Computed values

Crystal  Case  Method  Remark  Result
Mo(110)/wz-Al0.67Sc0.33N(0001)/Mo(110) heterostructure under short-circuit conditions  8 cation planes thick, ordered alloy with zigzag chains of the rarer cation, bcc Mo strained to fit the film, single domain, with Si in place of all the outermost cations at its top interface, polarized toward the top interface  TASK on r²SCAN+rVV10 geometries  not checked against measurements  top-contact Schottky barrier for electrons minus that of the stoichiometric contact 0.72 eV
a shorted capacitor of tetragonal (P4mm) BaTiO3 (001) between Pt(001) electrodes  17 cation planes thick, ending in BaO, fcc Pt strained to fit the film, abrupt single-domain model, with Ca in place of all the outermost cations at its top interface, polarized away from the top interface, reached by spontaneous reversal from the opposite polarity  RPBE on r²SCAN+rVV10 geometries  not checked against measurements  shift of the top interface's electron barrier from the stoichiometric interface's (with the stoichiometric capacitor polarized the opposite way) -0.09 eV
a shorted capacitor of polar (Pca21) Hf0.5Zr0.5O2 (001) between Ti-ended TiN(111) electrodes  8 cation planes thick, ordered alloy, rock-salt TiN strained to fit the film, abrupt single-domain model, polarization counted from cubic fluorite, with Sc in place of all the outermost cations and 1/2 O removed for each outermost cation at its top interface, polarized away from the top interface  r²SCAN+rVV10  not checked against measurements; the film became distorted at an interface; the reference film became distorted at an interface  top-contact Schottky barrier for electrons minus that of the stoichiometric contact 1.04 eV
zero-bias junction of w-Al0.67Sc0.33N(0001) with Ti-terminated TiN(111) on both sides  8 cation planes thick, ordered alloy with zigzag chains of the rarer cation, rock-salt TiN strained to fit the film, abrupt single-domain model, with Sc in place of all the outermost cations at its top interface, polarized toward the top interface  LDA on r²SCAN+rVV10 geometries  not checked against measurements; the electrode is strained by up to 5.6%  top-contact Schottky barrier for electrons minus that of the stoichiometric contact -0.34 eV